compound & case & functional & remark & a-axis high-frequency permittivity ε$_∞$ & optical dielectric constant along the b axis & high-frequency relative permittivity parallel to the c axis \\
\hline
rutile TiO$_2$ with 1 Pb_Ti and 2 H_i per 16-f.u. cell & lowest arrangement found, stress-free, space group P1, the ideal rutile cell's axes a ≤ b & PBEsol on r²SCAN+rVV10 geometries & this method missed its lab check; the rutile cell can't hold a distortion that may lower it & 7.26 & 7.33 & 8.26 \\
(In, Nb) co-doped BaTiO$_3$ perovskite (1 In and 1 Nb on Ti sites per 8 f.u.) & lowest arrangement found, stress-free, space group Cm, pseudocubic axes a ≤ b ≤ c & GGA-PBEsol & the same calculation in PBEsol on the r2SCAN+rVV10 structure missed its lab check & 5.67 & 5.67 & 5.45 \\
rutile TiO$_2$ with 1 Sc_Ti and 1 Li_i per 16-f.u. cell & lowest arrangement found, stress-free, space group P1, the ideal rutile cell's axes a ≤ b & PBEsol on r²SCAN+rVV10 geometries & this method missed its lab check; the rutile cell can't hold a distortion that may lower it & 6.83 & 6.88 & 8.17 \\
anatase polymorph of TiO$_2$ with substitution of 1 Ti by P and 1 O by N in every 16 formula units & lowest arrangement found, stress-free, space group P1, the ideal anatase cell's axes a ≤ b & PBEsol on r²SCAN+rVV10 geometries & this method missed its lab check & 6.71 & 6.32 & 6.06 \\
anatase-type TiO$_2$–HfO$_2$ superlattice with (100) stacking & 2 and 1 cation planes in turn, stress-free, space group Imma, the ideal anatase cell's axes & PBEsol on r²SCAN+rVV10 geometries & this method missed its lab check; functionals give different space groups & 6.01 & 5.81 & 5.54 \\
Ruddlesden-Popper Ba4Ti3O10 & (001) film at -2% biaxial strain, space group Fmm2, the ideal Ruddlesden-Popper cell's axes a ≤ b & GGA-PBEsol & the same calculation in PBEsol on the r2SCAN+rVV10 structure missed its lab check & 6.07 & 6.07 & 5.70 \\
Zr-substituted perovskite PbTiO$_3$ (1 Zr on Ti sites per 8 formula units) & stress-free, space group P4mm, pseudocubic axes a ≤ b ≤ c & PBEsol on r²SCAN+rVV10 geometries & this method missed its lab check; functionals give different forms of the perovskite cell & 7.15 & 7.15 & 6.65 \\
SrZrO$_3$ perovskite (2 Y_Zr + 1 O vacancy per 8 f.u.) & lowest arrangement found, stress-free, space group Pm, pseudocubic axes a ≤ b ≤ c & PBEsol on r²SCAN+rVV10 geometries & this method missed its lab check & 4.52 & 4.47 & 4.47 \\